- amorphous In-Ga mixed oxide with a molar In-to-Ga ratio of 3:1, Ga atom (bonded to 5 O at 1.86 to 1.99 Å), quenched sample no. 4, free of defects: r²SCAN with semicore states (remark: such values missed their lab check; a learned potential made the glass) quadrupole coupling C_Q of ⁷¹Ga 17.7 MHz
- a-InGaZnO$_4$ (cooling rate 270 K/ps), Ga atom (bonded to 5 O; 3.78 Å from the defect) at an O vacancy holding one H (charge +1; as H on metal; the missing O was bonded to 2 In and 2 Ga; nearest metals Ga at 1.9 Å, In at 2.2 Å, Ga at 2.6 Å, In at 2.8 Å and In at 3.5 Å): DFT-r2SCAN (remark: such values missed their lab check; a learned potential made the glass) quadrupole coupling C_Q of ⁷¹Ga -19.7 MHz, field-gradient asymmetry η 0.81